Simulation summary

We ran r2SCAN+rVV10 on the band of the rock of SiH3 bonded to Si (4 modes per cell) at the reacting site after the step Si2H6(g) → SiH3* + SiH3* (at an adatom and the nearest rest atom (bare Si and bare Si)) on clean Si(111)-2×2 with adatoms (1.5 nm² cell) (remark: not checked against measurements; this method's intensities are noisy on Si and Ge, and weak ones by twofold or more; the product may have lower forms) and found that its infrared intensity (per cell, field normal to the surface) is 0.1 km/mol.